Simulation summary

When La₂Pd₄Sb₃P in P4̄m2, #115 is calculated with r2SCAN meta-GGA, the absorption of a small sphere in water (400 to 700 nm) is 18 μm²/μm³ and the absorption of a small sphere in water (700 to 1350 nm) is 8.1 μm²/μm³.

When SrIrN in P4₂/mmc, #131 is calculated with r2SCAN meta-GGA, the absorption of a small sphere in water (400 to 700 nm) is 26 μm²/μm³ and the absorption of a small sphere in water (700 to 1350 nm) is 5.5 μm²/μm³.

We ran r2SCAN meta-GGA on Mn₂Ni₄GaAl in P4/mmm, #123 and found that its absorption of a small sphere in water (400 to 700 nm) is 21 μm²/μm³ and its absorption of a small sphere in water (700 to 1350 nm) is 7.9 μm²/μm³.

We ran r2SCAN meta-GGA on Ca₃MgAu₂ in Immm, #71 and found that its absorption of a small sphere in water (400 to 700 nm) is 41 μm²/μm³ and its absorption of a small sphere in water (700 to 1350 nm) is 5.7 μm²/μm³.

We ran r2SCAN meta-GGA on ScIrGe in Pnma and found that its absorption of a small sphere in water (400 to 700 nm) is 11 μm²/μm³ and its absorption of a small sphere in water (700 to 1350 nm) is 3.9 μm²/μm³.

When LaPd₂Zn₁₀ in Fmmm, #69 is calculated with r2SCAN meta-GGA, the absorption of a small sphere in water (400 to 700 nm) is 18 μm²/μm³ and the absorption of a small sphere in water (700 to 1350 nm) is 3.3 μm²/μm³.

When CaPt5Ga2 in Immm is calculated with r2SCAN meta-GGA, the absorption of a small sphere in water (400 to 700 nm) is 14 μm²/μm³ and the absorption of a small sphere in water (700 to 1350 nm) is 5.4 μm²/μm³.

We ran r2SCAN meta-GGA on ZrCu4 in I4/m and found that its absorption of a small sphere in water (400 to 700 nm) is 16 μm²/μm³ and its absorption of a small sphere in water (700 to 1350 nm) is 4.9 μm²/μm³.

When NbRh₅In₄ in P4/mmm, #123 is calculated with r2SCAN meta-GGA, the absorption of a small sphere in water (400 to 700 nm) is 17 μm²/μm³ and the absorption of a small sphere in water (700 to 1350 nm) is 5.5 μm²/μm³.

We ran r2SCAN meta-GGA on TiCd in P4/nmm and found that its absorption of a small sphere in water (400 to 700 nm) is 12 μm²/μm³ and its absorption of a small sphere in water (700 to 1350 nm) is 4.7 μm²/μm³.

We ran r2SCAN+rVV10 on Ca2NiSi in R3m and found that its absorption of a small sphere in water (400 to 700 nm) is 44 μm²/μm³ and its absorption of a small sphere in water (700 to 1350 nm) is 7.3 μm²/μm³.

We ran r2SCAN meta-GGA on Pt4Cd3Al in P4/mmm and found that its absorption of a small sphere in water (400 to 700 nm) is 21 μm²/μm³ and its absorption of a small sphere in water (700 to 1350 nm) is 5.1 μm²/μm³.